Simulation summary

r2SCAN+rVV10 predicts that In2ThSnTe4 (P2/m) has a n(In 5s) per atom summed over filled states of 1.9, a barycentre of the filled part of the In 5s band referenced to the valence band edge Ev of -3.89 eV, a n(In 5p) per atom summed over filled states of 1.1, a n(Th 6d) per atom summed over filled states of 2.5, a n(Th 5f) per atom summed over filled states of 0.6 and a barycentre of the filled part of the Th 5f band referenced to the valence band edge Ev of -2.15 eV.